Simulation summary

Ba7 Br2 Cl12 (space group P6̄) (absolute temperature 300 K) was studied in r2SCAN+rVV10, where its phonon thermal conductivity in the a direction inside one 100 nm grain equals 0.38 W m-1 K-1, its phonon thermal conductivity in the b direction inside one 100 nm grain equals 0.38 W m-1 K-1 and its lattice thermal conductivity along the c axis within a single 100 nm grain equals 0.51 W m-1 K-1.
Within r²SCAN, P1 Ru2 Sb3 (space group Pm) (absolute temperature 300 K) is found to have a phonon thermal conductivity in the a direction inside one 100 nm grain of 7.1 W m-1 K-1, a phonon thermal conductivity in the b direction inside one 100 nm grain of 11 W m-1 K-1 and a lattice thermal conductivity along the c axis within a single 100 nm grain of 7.7 W m-1 K-1.